Calculated properties

When Sb-doped Si3Ge (P-4m2, 1.5×10²¹ cm⁻³, 12.5% of Ge sites substituted) (ordered alloy, neutral dopants in a periodic supercell, undoped r2SCAN lattice parameters, without SOC) is calculated with TASK on r2SCAN geometries (remark: not checked against measurements), the number of free electrons donated by each dopant atom is 1.

We ran transition-state theory on rev-vdW-DF2//r2SCAN+rVV10 on the reaction O-H* + Ru(dmbd)(CO)3 → O-Ru(CO)3(dmbd·H)* (Ru(dmbd)(CO)3 = tricarbonyl(2,3-dimethylbutadiene)ruthenium) at a full inhibitor layer of (dimethylamino)trimethylsilane (bound by SiMe3(NMe2) + H* → SiC3H9* + C2H7N; 2.8 per nm²), less one molecule per cell, on a-SiO2 with a surface OH coverage of 4.1 per nm² (at a gas pressure of 10 Pa, in a 1.45 nm² simulation cell) (remark: not checked against measurements; one patch of a glass that a learned potential made; the slab has a lower form; with estimated vibrations) and found that its Arrhenius activation energy E_a with the adsorbed state as initial state, T = 250 °C is 2.18 eV, its base-10 logarithm of the unimolecular rate constant from the adsorbed state in s⁻¹ at 250 °C is -10.0, its log10 of the reverse rate constant in s⁻¹ at 250 °C is 2.2 and its log₁₀ of the forward reaction rate per surface site (s⁻¹) at 250 °C, back reaction ignored is -19.9.

When the gas-phase dissociative electron attachment e⁻ + BHI2 → BI2⁻ + H is calculated with r2SCAN-D4//ωB97X-D3(BJ) (remark: not checked against measurements), the thermochemical reaction threshold ΔE(0 K) is 2.40 eV.

When the gas-phase dissociative ionization e⁻ + Hf(MeCp)Me → HfMe⁺ + MeCp + 2 e⁻ is calculated with B2GP-PLYP-D3(BJ)//ωB97X-D3(BJ) (remark: not checked against measurements), the thermochemical reaction threshold ΔE(0 K) is 10.79 eV.

We ran DD-RSH-CAM on P_{Si} in zircon (ZrSiO4) (remark: this method missed its lab check) and found that its most positive stable charge is 1 e and its lowest stable charge state is -2 e.

When the reaction [C5H9O2]* + Ru(tmm)(CO)3 → [C5H9O2]Ru(tmm)(CO)2* + CO (Ru(tmm)(CO)3 = tricarbonyl(trimethylenemethane)ruthenium) at a full inhibitor layer of pivalic acid (bound by tBuCOOH → C5H9O2* + ½ H2; 3.8 per nm²), less one molecule per cell, on clean Ru(0001) surface (at a gas pressure of 10 Pa, in a 1.57 nm² simulation cell) is calculated with transition-state theory on r2SCAN+rVV10 (remark: not checked against measurements; from a constrained structure, not a true saddle; the products lie above the transition state; with estimated vibrations), the log10 of the first-order pre-exponential factor for reaction of the adsorbed species in s⁻¹ at 250 °C is 12.5 and the base-10 logarithm of the unimolecular rate constant from the adsorbed state in s⁻¹ at 250 °C is 5.7.

When Zn_{i} in c-BN (q = +2, no scattering by free electrons or holes) is calculated with PBEsol (partly with r2SCAN force constants) + T-matrix and Boltzmann transport (remark: the same calculation in r2SCAN missed its lab check on dopants that give free carriers; the defect's scattering is probably a little low; from a small supercell, whose images affect the defect strongly), the defect density required to reduce the lattice thermal conductivity by 10% at 300 K is 2.2e+18 cm^-3 and the defect density required to reduce the lattice thermal conductivity by 50% at 300 K is 3.4e+19 cm^-3.

When the first transition state in the aqueous cleavage of the Si-O bond of SiH(OH)2-OSiH3 (a cluster model of hydrogen silsesquioxane) by water (3 further explicit waters, in pure water, associative path; at this point: Si-O forms and 2 H transfers) is calculated with ωB97M-V/SMD//B3LYP-D4, the Wiberg bond order between the central Si and the leaving O is 0.56, the IAO partial charge of the central Si is 1.62 e, the leaving-oxygen IAO charge is -1.05 e and the Wiberg index of the developing Si···O bond is 0.50.

When a substitutional nitrogen impurity (N_O) in amorphous In-Ga-Zn-O of composition In:Ga:Zn = 3:1:1 (charge +1, as N bonded to an O, with O bonded to Zn at 1.98 Å, Ga at 2.18 Å, In at 2.53 Å, and N bonded to In at 2.15 Å, In at 2.20 Å, In at 2.27 Å) is calculated with r²SCAN (remark: a learned potential made the glass), the O-N bond length is 1.519 angstrom, the maximum harmonic wavenumber ν̃_max of the defect atoms, host held fixed is 728 cm⁻¹, the q_Bader of that O is -0.90 e and the q_Bader of that N is -0.85 e.

When Co [P63/mmc] (pulled along [2-1-10] under a steady isostatic pressure of 8 GPa, otherwise free to deform, stress and strain zeroed after pressurization) is calculated with GGA-PBEsol, the minimum eigenvalue of the acoustic tensor at 7.5% tensile strain is 23.7 GPa.

We ran LAK on r2SCAN geometries on an O atom (bonded to 1 In, 1 Ga and 2 Zn at 1.98 to 2.27 Å) in amorphous InGaZnO4 of low density (5.24 g/cm³) (defect-free, quenched sample 1) (remark: such values missed their lab check; a learned potential made the glass) and found that its ¹⁷O C_Q is -4.07 MHz.

We ran scalar-relativistic LDA on an isolated neutral Mg–Tc atom pair (different orbitals for different spins, lowest state found) (remark: unlike r2SCAN's) and found that its number of unpaired electrons (n_α − n_β) at r = 0.7 Å is 3.